DFT results

Crystal & Case & Theory & Remark & σ_p (direct multiphonon, 300 K, q = -1) [cm²] \\
\hline
baddeleyite-type HfO₂ & substitutional phosphorus on the hafnium site (PHf), net magnetization 1 μB (q = 0), 0 μB (q = -1) & DD-r2SCAN + one-dimensional multiphonon theory with HSE06 coupling & one charge is never the lowest (negative U); the host also self-traps holes; other routes probably dominate; such values missed their lab check badly, and real capture can be far faster & 2.6e-21 \\